| Crystal | Space group | Case | Functional | Remark | Result |
|---|---|---|---|---|---|
| SrPt$_{2}$GaAl | I-4m2 | (1 0 0) face, 8.4 Å thick | TM | - | work function 3.60 eV |
| Y$_{5}$Ru$_{2}$Ga | Fmmm | Zn on the Ga site, substitution level 1/4 | PET-OMat-S (machine-learned potential) | - | substitution energy 0.64 eV |
| In5GaAs5Sb | Cm | neutral As vacancy (site 5 of 5), 36-atom cell, from the pure elements | HSE06 hybrid DFT | doubtful: it includes the strain energy of another functional's geometry | defect formation energy 3.06 eV |
| TaNb$_{3}$AsP$_{3}$ | Cm | neutral As-on-P antisite defect (site 6 of 6), supercell size: 32 atoms | DFT (PBEsol) | - | density of states within about 0.4 eV of the Fermi level 0.234 states/eV per atom |
| TiCoPtGa | R3m | neutral Ga vacancy, 32-atom cell, from the pure elements | DFT (PBEsol) | - | defect formation energy 2.72 eV |
| InAl$_{4}$Sb$_{5}$ | I-4 | (1 0 0) face, 14.8 Å thick | HISS+SOC | doubtful: it includes the strain energy of another functional's geometry | surface energy 1.09 J/m2 |
| Cs$_{2}$Ni$_{3}$S$_{4}$ | Fmmm | - | r2SCAN meta-GGA | - | energy of formation -0.91 eV/atom |
| MoCrAs3P | Cm | - | r2SCAN+rVV10 | - | volume 15.3 Å³/atom |